| Crystal | Functional | Remark | Diffusion barrier of the Th_IrV_Ir pair along [11̄0] [eV] | Diffusion barrier of the Th_IrV_Ir pair along [112̄] [eV] |
|---|---|---|---|---|
| Th diffusion along the Σ3 (111)[1-10] symmetric tilt grain boundary in fcc Ir | RPBE | the same calculation in r2SCAN missed its lab check | 2.24 | 2.24 |